DFT results

Formula & Space group & Case & Method & Result \\
\hline
HfCuAl5 & P4/mmm & B_i^0 center, supercell size: 28 atoms, reference: pure elements & DFT (PBEsol) & formation energy E_f 1.13 eV \\
NbWCr2 & P4/mmm & V_Cr^0 center, 32 atoms per supercell & r²SCAN+rVV10 & mean density of states in a window of roughly ±0.4 eV centred on EF 0.705 states/eV per atom \\
Ca4La & R-3m & (11-20) surface, 5.7 Å film & vdW-DF-C09 & mean density of states in a window of roughly ±0.2 eV centred on EF 1.188 states/eV per atom \\
Mg2Zn2SnHg3Te8 & C2 & - & PET-OMAD-S (machine-learned potential) & max. Γ phonon freq. (computed cell) 242.0 cm^-1; ΔE_mix vs. I-42m MgZnHg2Te4 and I-42m MgZnSn2Te4 4.080 meV atom⁻¹ \\